Simulation summary

Formula; Symmetry; Theory; Hyperbolic spectral bandwidth Δ(ħω) [eV]; Mean imaginary part of the interband dielectric function from 800 to 2500 nm
orthorhombic ScRhAl; Imma; DFT-r2SCAN; 0.00; 35
orthorhombic NaAg2Br4; Imma; r2SCAN+rVV10; 0.21; 4.6
tetragonal SrCu6Sb2; P4/mmm; DFT-r2SCAN; 0.00; 25
orthorhombic SrMg7Zn5; Imm2; DFT-r2SCAN; 0.00; 63
rhombohedral BaPdCuAl; R3m; DFT-r2SCAN; 0.00; 17
hexagonal RbAu4In6; P-6m2; DFT-r2SCAN; 0.00; 70
tetragonal Ni2Rh4Sn2B; I4/mmm; DFT-r2SCAN; 0.00; 55
monoclinic Sr3PtIn; C2/m; DFT-r2SCAN; 0.00; 28